Compound  Symmetry  System  Method  Result  measured
anti-K2NiF4-type Sr4Sb2O  -  -  PBE  density 4.646 g/cm³; mean distance to the nearest neighbour 2.872 Å; lattice constant a 5.007 Å; lattice constant c 17.39 Å; mean distance from the Sb site to its 9 nearest neighbours 3.506 Å  -
Cu  Fm-3m  -  PBEsol  elastic constant C44 92.08 GPa  C44 = 75 GPa (single crystal, 300 K)
Ba2CaHf3O9  P4/mmm  -  PBE0@PBE  calculated smallest direct gap 6.364 eV  -
CaCN2  R-3m  +0.5% isotropic strain within the (0001) plane  SevenNet-0 (machine-learned potential)  energy relative to the unstrained cell 0.250 meV/atom; mean in-plane stress, positive in tension 0.539 GPa  -
LuSbAs  C2  -  PBEsol  shortest distance from As to its first shell of neighbours 2.656 Å; longest distance from As to its first shell of neighbours 3.215 Å  -
PdNiSn2  Pmn2_1  -  PET-OMat-S (machine-learned potential)  bulk modulus 98 GPa  -
K2CoP2O7  P-42_1m  -  r2SCAN  net magnetic moment 0.00 μB/atom  -
MgNi4S6  R-3  -1% uniaxial strain along [0001]  SCAN  density of states within about 0.4 eV of the Fermi level 0.575 states/eV per atom  -